| compound | system | theory | remark | segregation energy relative to the same defect in bulk Al3Sc (negative = favourable) [eV] |
|---|---|---|---|---|
| diffusion of the pair of substitutional Cl and a vacancy on Al sites along the coincidence interface of Al3Sc(111) with Ti-terminated TiN(111) | matched at 1:4 surface cells, rotated by 0°, TiN strained by -3.4% and -3.4% | DFT (PBEsol) | the same calculation in r2SCAN missed its lab check; an idealized interface | 0.02 |